Calculated properties

the fifth transition state in the aqueous cleavage of the Hf-N bond of Hf(NH2)3-NHHf(NH2)3 (a cluster model of a nitrogen-rich nitride of Hf) by HF2⁻ (3 further explicit waters, etchant at 1 mol/L, a path on which the metal first binds the new group; at this point: Hf-N breaks) was studied in B3LYP-D4/C-PCM, where its length of the Hf–N bond to the leaving group equals 3.071 Å and its modulus of the imaginary frequency ωi equals 90 cm-1.

Within LAK on r²SCAN geometries, an In atom (bonded to 6 O; 3.74 Å from the defect) at interstitial H (charge -1; as a hydroxyl; nearest metals Ga at 2.3 Å, In at 2.7 Å, Zn at 2.7 Å, In at 2.9 Å and In at 3.0 Å) in a-InGaZnO (In:Ga:Zn = 2:1:3) (remark: such values missed their lab check, which had only other elements; a learned potential made the glass; the structure isn't a minimum in HSE06; it may ionize in a larger cell; metals trap two of the electrons, and in HSE06 such forms are almost never as stable as charge +1) is found to have an indium-115 quadrupolar coupling C_Q of 212 MHz.

Within r²SCAN+rVV10 on rev-vdW-DF2 geometries, an ordered monolayer of the carboxylic acid C7HF5O2 (R-COOH → RCOO* + H*, R = pentafluorophenyl, H* on a surface anion) on pristine m-WO3(001) (1.84 molecules per nm², 1 per cell) (remark: this kind of calculation missed its lab check; such changes were mostly too negative; protons moved, so the layer isn't quite the equation's product) is found to have a coating-induced vacuum level shift without band bending of -0.83 eV.

the reaction Al(CH3CH(CH2)CH3)Cl2* → AlCl2* + CH3CH(CH2)CH3* on Al/Cu-terminated η2-CuAl(001) (axes b < c < a) was studied in rev-vdW-DF2 (remark: this method puts whole depositions too far uphill), where its ΔE of reaction with adsorbates at infinite separation equals 0.24 eV.

the aqueous cleavage of the Si-N bond of Si(NHSiH3)2F-NHSiH3 (a cluster model of silicon nitride) by water (helped by H2SO4) (3 further explicit waters, etchant at 1 mol/L, its parts already together, associative path) was studied in ωB97M-V/SMD//B3LYP-D4 (remark: this method missed its lab check; another of the molecules may react from a side branch more easily; ωB97M-V's Si-N barriers are far below those from measured etch rates), where its gas-phase electronic component of the free-energy barrier at 25 °C equals -22.7 kJ/mol, its continuum solvation component of the Gibbs free energy barrier at 25 °C equals 48.7 kJ/mol, its zero-point component ΔE_ZPE of the Gibbs activation energy at 25 °C equals 1.7 kJ/mol, its ΔH‡_thermal (25 °C, excl. ZPE) equals -6.5 kJ/mol and its contribution of the entropy of activation to ΔG‡ at 25 °C (−TΔS‡) equals 13.5 kJ/mol.

Within r²SCAN+rVV10, the reaction O-H* + Zr(MeCp)2Me(OMe) → O-Zr(MeCp)2(OMe)* + CH4 (first ligand exchange) on hydroxylated Al2O3(0001) of the α phase, with 15.3 bridging OH groups per nm² (1.37 nm² cell) is found to have a ZPE contribution to the adsorption energy of the intact reactant of 0.02 eV and a vibrational zero-point energy of the separated products relative to the separated reactants of -0.05 eV.

Nb on Bi's site in rhombohedral Bi2Te3 (space group R-3m) (with the pure elements as reservoirs) was studied in rev-vdW-DF2 with HSE06 band edges (remark: not checked against measurements), where its defect formation energy at mid-gap equals 0.60 eV and its preferred defect charge q with the electron chemical potential at mid-gap equals 2 e.

Within PBEsol ΔSCF on HSE06 geometries, a Ga atom (bonded to 3 N at 1.95 to 1.99 Å and 1 Ga at 2.84 Å; 1.9 Å from the defect's centre; 6.0 Å into the GaN from the interface at the Ga face (0001) of GaN) at an N vacancy (charge 0; spin moment 1 μB; 6.0 Å into the GaN from the interface at the N face (000-1) of GaN) in a stack of GaN capped with Si3N4 on its polar surfaces (remark: atoms' shifts narrowly missed their lab check; one small model of the interface) is found to have an initial-state component of the Ga 2p binding-energy shift, referenced to the average peak position inside the pristine GaN of 0.31 eV and a Ga 2p final-state shift vs. the average peak position in the interior of the pristine GaN of -0.57 eV.

Within RPBE//r²SCAN+rVV10, the reaction Si2H6(g) → SiH3* + SiH3* (dissociative adsorption; SiH3 goes to the Al adatom and SiH3 to the Al rest atom) at an adatom and the nearest rest atom (bare Al and bare Al) on bare AlN(0001) with a (2×2) Al adatom reconstruction (1.00 nm² cell) (remark: r2SCAN+rVV10 missed its lab check on barriers; one fragment hasn't reached its own site; other bonds change too; the product isn't quite the equation's; the saddle may be that of another motion) is found to have a reverse barrier of 1.10 eV.

O substituting for P adjacent to Cd substituting for Ga in zinc-blende GaP (charge 0, atom: O with 3 Ga at 2.06 Å and 1 Cd at 2.59 Å, part of the defect) was studied in r²SCAN ΔSCF (remark: such values missed their lab check; one k-point can split like atoms by about 0.3 eV), where its ΔEB(O 1s) relative to O_P (q = +1) equals -0.12 eV, its O 1s BE shift due to initial-state effects, relative to the O-on-P defect at q = +1 equals -0.04 eV and its final-state component of the O 1s CLS (vs. O_P with q = +1) equals -0.08 eV.

An O atom (bonded to 4 In at 2.14 to 2.48 Å) in glassy In2O3 (defect-free, quenched sample 7) was studied in HSE06 on r²SCAN geometries (remark: such values missed their lab check; a learned potential made the glass), where its C_Q(¹⁷O) equals 5.68 MHz.

Pt substituting for Ga in ZnInGaO4 (space group No. 160) (ordered model, charge -1, Pt relaxed off the site, no free-carrier scattering, 1e20 defects/cm³) was studied in HSE06 (partly with r²SCAN force constants) + T-matrix and Boltzmann transport (remark: the same calculation in r2SCAN missed its lab check on dopants that give free carriers; the defect's scattering is probably a little low; the real, disordered material conducts heat much less well), where its ⟨τph-def⁻¹⟩ at 0.5 THz equals 0.044 ns⁻¹, its ⟨τph-def⁻¹⟩ at 1 THz equals 0.86 ns⁻¹, its ⟨τph-def⁻¹⟩ at 1.5 THz equals 6.2 ns⁻¹, its ⟨τph-def⁻¹⟩ at 2 THz equals 30 ns⁻¹, its ⟨τph-def⁻¹⟩ at 3 THz equals 74 ns⁻¹ and its ⟨τph-def⁻¹⟩ at 4 THz equals 89 ns⁻¹.

An H atom (neighbours Ga at 1.57 Å (which has 3 O), In at 2.37 Å (6 O); nearest O at 2.61 and 2.71 Å) at interstitial H (charge -1; as H on metal; nearest metals Ga at 1.6 Å, In at 2.4 Å, In at 3.1 Å, In at 3.3 Å and Ga at 3.6 Å) in a-In-Ga-O (cation ratio In:Ga = 3:1) was studied in r2SCAN meta-GGA (remark: such values missed their lab check, which had only other elements; a learned potential made the glass; usually not the lowest form at this charge; includes a lasting rearrangement of the glass), where its electric quadrupole coupling constant C_Q of the ²H nucleus equals 0.072 MHz and its EFG asymmetry parameter η equals 0.12.

Within RPBE//rev-vdW-DF2, the reaction cyclo[C(CHCH2)CHCHCHCH]* → cyclo[C(CCH2)CHCHCHCH]* + H* on Ru/Si-terminated CsCl-type RuSi(110) precovered with 14.4 Si per nm² (0.97 nm² cell) (remark: the barrier may be too high, as the path starts above the reactants' lowest state; the surface itself rearranges; the layer rearranges into a higher form than its reference, and a lower one may exist) is found to have a ΔETS relative to the clean surface (gas-phase reference for both) of 0.29 eV.

the second transition state in the aqueous cleavage of the Si-C bond of Si(OH)F2-CH3 (a cluster model of a low-k organosilicate) by water (helped by ethylenediamine) (3 further explicit waters, etchant at 1 mol/L, associative path; at this point: Si-C breaks and H transfer) was studied in B3LYP-D4/C-PCM, where its length of the Si–C bond to the leaving group equals 2.114 Å and its modulus of the imaginary frequency ωi equals 896 cm-1.

surface decomposition of CH3CH2CH2* to CH3CHCH2* + H* on the Al termination of NiAl(100) was studied in optB88-vdW//rev-vdW-DF2 (remark: the same calculation in rev-vdW-DF2 missed its lab check; the barrier may be too low, as DFT didn't follow the whole path), where its reaction barrier measured from the adsorbed reactant equals 0.90 eV.

an extra Ge atom in amorphous WSi2 (relaxed from the largest voids, mean over sites) was studied in r2SCAN meta-GGA (remark: a learned potential made the glass), where its QB(Ge), relaxed site equals -0.16 e, its Bader volume of Ge at its equilibrium site equals 16.0 Å3, its local magnetic moment of Ge in the relaxed position equals 0 μ_B and its d_min(Ge–X) at rest, X = any neighbouring atom equals 2.47 Å.

a single interstitial Au atom in a-SiO2 (charge -1, Fermi level at mid-gap, mean over cells' lowest sites) was studied in HSE06 on r²SCAN geometries (remark: not checked against measurements; a learned potential made the glass), where its E_sol (ref. free Au atom) equals 1.43 eV.

Within r2SCAN meta-GGA, an O vacancy near the interface of monoclinic ZrO2(001) on amorphous SiO2 (2.6 Å into the monoclinic ZrO2 from interface 2, at a site bonded to 4 Zr) (remark: one site in one model; shallow levels aren't counted) is found to have a stable charge state with the Fermi level at the VBM of monoclinic ZrO2 of 2 e and a stable charge with the Fermi level at the CBM of monoclinic ZrO2 of 0.00 e.

Within optB88-vdW//rev-vdW-DF2, CHOH on Ru(0001) with 5.9 preadsorbed O atoms per nm² (1.02 nm² cell) (remark: the same calculation in rev-vdW-DF2 missed its lab check on clean surfaces; an adsorbed state may be short-lived) is found to have an adsorption energy difference from the bare surface (positive if weaker) of 0.03 eV.

the first transition state in the aqueous cleavage of the Sn-O bond of Sn(OH)3-OSn(OH)3 (a cluster model of SnO2) by NH2OH (by its O) (3 further explicit waters, etchant at 1 mol/L, a path on which the metal first binds the new group; at this point: Sn-O forms and H transfer) was studied in ωB97M-V/SMD//B3LYP-D4, where its bond order (Wiberg) of the Sn–O linkage to the departing fragment equals 0.45, its q_IAO(central Sn) equals 1.96 e, its leaving-oxygen IAO charge equals -0.85 e and its forming-bond Sn–O Wiberg index equals 0.06.

adsorbed NbF5 on Si-terminated NbSi2(10-12) carrying 9.8 pre-adsorbed H per nm² (1.53 nm² cell) was studied in rev-vdW-DF2 (remark: this method missed its lab check on clean surfaces; it may split as it lands; a ligand has nearly left the adsorbed molecule; it binds differently on the clean surface), where its adsorption energy difference from the bare surface (positive if weaker) equals 0.17 eV.

A Ga dangling bond (backed by three N) with added O (charge -1; 0.2 Å into the GaN from the interface at the Ga face (0001) of GaN; nearest its centre are Ga at 1.0 Å, O at 1.0 Å and N at 2.1 Å) in a stack of SiO2 on the polar faces of GaN was studied in PBEsol on HSE06 geometries (remark: atoms' shifts narrowly missed their lab check; one small model of the interface), where its initial-state contribution to the defect-induced Ga 2p binding-energy shift of an atom 3.6 Å from the defect's center equals -0.44 eV, its initial-state contribution to the defect-induced O 1s binding-energy shift of an atom 3.8 Å from the defect's center equals -0.43 eV, its initial-state contribution to the defect-induced N 1s binding-energy shift of an atom 3.9 Å from the defect's center equals -0.38 eV, its initial-state contribution to the defect-induced Ga 2p binding-energy shift of an atom 4.0 Å from the defect's center equals -0.30 eV, its defect-induced Ga 2p XPS binding energy shift in the initial-state approximation for the one atom of the lower-valued of 2 types located 4.1 Å from the center of the defect equals -0.27 eV and its initial-state Ga 2p BE shift due to the defect for the atom with the higher of 2 distinct values 4.1 Å from its center equals -0.13 eV.

A C atom (bonded to O and 2 C; one of 2 alike) of intact adsorbed acetylacetone (enol) on fluorinated monoclinic HfO2(001) surface with 7.6 bridging F atoms per nm² (coverage 0.95 per nm²) was studied in r²SCAN on r²SCAN+rVV10 geometries (remark: one of several forms of this termination; the surface is metastable, as it has a lower form), where its ground-state QTAIM charge of C equals 0.57 e and its max–min spread in initial-state C 1s chemical shifts among like atoms equals 0.09 eV.

Within HSE06 ΔSCF, an O atom (bonded to 1 Zn at 2.01 Å and 3 In at 2.15 to 2.27 Å; 1.5 Å from the defect's centre; 3.4 Å into the amorphous In3GaZn2O8 from the interface) at an O vacancy (charge 0; 4.0 Å into the amorphous In3GaZn2O8 from the interface) in a stack of amorphous HfO2 film on amorphous In3GaZn2O8 (remark: atoms' shifts narrowly missed their lab check; one small model of the interface; includes a wider rearrangement of the stack; atoms move off their sites; the defect has rebonded away from its first site) is found to have an O 1s chemical shift relative to the same atom in the absence of the defect of 0.64 eV.

BP (F-43m) with Ge on 3.12% of the P sites (1.3×10²¹ cm⁻³) (periodic array of neutral dopants, at the undoped r2SCAN lattice, no spin-orbit coupling) was studied in TASK on r²SCAN geometries (remark: not checked against measurements), where its εv − εF for the undoped host with a jellium background at matched hole concentration equals 0.404 eV.

Within transition-state theory on rev-vdW-DF2//r²SCAN+rVV10, the reaction CH3* + H* → CH4(g) (recombinative desorption) at two top atoms that face each other across a trough (In-CH3 and P-H) on InP (110) surface, otherwise clean (1.47 nm² cell) (remark: r2SCAN+rVV10 missed its lab check on barriers) is found to have a log10[k(400 °C)/s⁻¹] of 5.0, a log10[k(550 °C)/s⁻¹] of 6.3 and a log10[k(700 °C)/s⁻¹] of 7.2.

the gas-phase ligand-exchange reaction Hf(CH3)2I2 + Al(CH3)3 → Hf(CH3)3I + Al(CH3)2I was studied in ωB97M-V//ωB97X-D3(BJ) (remark: not checked against measurements), where its enthalpy change of the reaction at 298 K equals 28.6 kJ/mol, its Gibbs free energy of the products relative to the reactants at 100 °C and 1 bar equals 21.6 kJ/mol, its Gibbs free energy of the products relative to the reactants at 200 °C and 1 bar equals 19.9 kJ/mol, its Gibbs free energy of the products relative to the reactants at 300 °C and 1 bar equals 18.2 kJ/mol and its Gibbs free energy of the products relative to the reactants at 400 °C and 1 bar equals 16.5 kJ/mol.

Within harmonic transition-state theory on rev-vdW-DF2, Al(CH3)3* ⟶ Al(CH3)2* + CH3* on Al/Co-terminated CoAl(110) with an Cl areal density of 6.6 atoms per nm² (0.91 nm² cell) (remark: this method missed its lab check on clean surfaces' barriers; the saddle has no imaginary mode on a rigid slab; the layer rearranges into a higher form than its reference, and a lower one may exist; DFT didn't follow the whole path) is found to have a lg(k_fwd/s⁻¹) at 200 °C of 7.4, a lg(k_fwd/s⁻¹) at 300 °C of 7.9, a lg(k_fwd/s⁻¹) at 400 °C of 8.2 and a log10 of the reverse rate constant in s⁻¹ at 300 °C, per site at unit coverages of 4.6.

Within HSE06 hybrid DFT, Si substituting for Ge adjacent to Al substituting for Ge in quartz-type GeO2 (charge +1, spin 1, about C1 symmetry, nucleus: O with 1 Si at 1.60 Å and 1 Ge at 1.76 Å, 5.33 Å from the atom with the most spin) is found to have a smallest-magnitude principal value of the ¹⁷O hyperfine tensor of 5.11 MHz, a ¹⁷O HFC principal value Aii (second largest in magnitude) of 5.17 MHz, a ¹⁷O HFC principal value Aii (greatest in magnitude) of -14.7 MHz and a core contribution to the ¹⁷O Fermi contact term of 5.51 MHz.

Al substituting for Si at an undissociated screw dislocation in SiC (space group No. 216) (Burgers vector 1/2⟨110⟩, line along ⟨110⟩, core structure: glide set, reconstructed with a double period, one defect per 12.3 Å of line) was studied in r2SCAN meta-GGA (remark: this method missed its lab check in Si), where its segregation energy to the dislocation with EF at VBM + 0.28 eV, sign chosen so that positive means attraction equals 1.03 eV and its segregation energy to the dislocation with EF at VBM + 1.72 eV, sign chosen so that positive means attraction equals 0.55 eV.

Within BEEF-vdW on rev-vdW-DF2 geometries, an ordered monolayer of the amine C8H19N (R-NH2 → RNH2*, R = octyl) on pristine Ni(111) (remark: this kind of calculation missed its lab check; at one density or more, not every molecule is bonded to the surface) is found to have a surface density that minimises the energy per adsorbed molecule (3.85, 4.81 and 5.5 compared) of 4.81 molecules/nm².